First-principles data

| Compound | Symmetry | System | Functional | Remark | Energy of formation [eV/atom] | measured |
|---|---|---|---|---|---|---|
| Sc2Rh4ZnAl | P4/mmm | - | r²SCAN | - | -1.0 | - |
| Pb2FeMoO6 | P4/mmm | - | PBEsol | - | -1.5 | - |
| BaGa6 | Cmcm | - | HSE06 | - | -0.3 | - |
| TiGe2SiO8 | Cmmm | - | MACE-MPA-0 (machine-learned potential) | - | -2.3 | - |
| CoAuAgSn2 | P3m1 | FM state | PBEsol | - | 0.0 | - |
| Nb2Ti3S2Se8 | P3m1 | - | PET-OMat-S (machine-learned potential) | doubtful: it includes the strain energy of another functional's geometry | -1.0 | - |
| Sc2TiN3 | Cmcm | - | HSE06 | doubtful: it includes the strain energy of another functional's geometry | -2.0 | - |
| Mn5Al2C3 | R-3m | - | PET-OMat-S (machine-learned potential) | - | -0.2 | - |
| MoIr | R-3m | - | MS0 | - | -0.1 | - |
| AgInTe2 | Amm2 | - | r²SCAN | - | -0.3 | AgInTe2 (I-42d): formation enthalpy -123 kJ/mol |
| Ru3Ge | Pm-3m | - | r²SCAN | - | 0.2 | - |
| AgCo3Al4 | P4/mmm | - | optB88-vdW | - | -0.5 | - |
| CdGa4Se7 | C2/c | - | r²SCAN | - | -0.6 | - |
| Ge3Si4C3 | R3m | - | PBEsol | - | 0.4 | - |
| FeB2 | Pmmn | - | PET-OMat-S (machine-learned potential) | - | -0.3 | - |
| MgSn3C | Pm-3m | - | LDA | doubtful: it includes the strain energy of another functional's geometry | 0.8 | - |
| Y2TiLi6 | P6/mmm | - | r²SCAN | doubtful: it includes the strain energy of another functional's geometry | 0.3 | - |
| Mn2RhN | P-6m2 | - | PBEsol | - | -0.4 | - |
| Sn3Sb | I-42d | - | r²SCAN | - | 0.1 | - |
| Hf3Sn | Pm-3n | - | SG4 | - | -0.3 | - |
| Ni4In | Imma | - | MACE-MPA-0 (machine-learned potential) | - | 0.0 | - |
| Ti2Mo2C3 | R-3m | - | r²SCAN | - | -0.4 | - |
| TiMo3As8 | Pm | - | r²SCAN | - | -0.2 | - |
| Mo3PtS4Te4 | P2/m | - | revTPSS | doubtful: it includes the strain energy of another functional's geometry | -0.3 | - |